Calculated properties

## YScCu<sub>4</sub> intermetallic [No. 12]
PET-OMat-S (machine-learned potential) results
Voigt–Reuss–Hill shear modulus: 31.18 GPa
Hill Young's modulus E<sub>H</sub>: 83.63 GPa
Poisson's ratio (Hill): 0.341
polycrystalline longitudinal sound velocity: 4.453 km/s
S-wave velocity of the polycrystalline material: 2.186 km/s
θ<sub>D</sub>^el: 287.3 K

## SnSb2Te4 [R-3m], +1.2% biaxial strain in the (0001) plane
HISS results
calculated E<sub>gap</sub>: 0.57 eV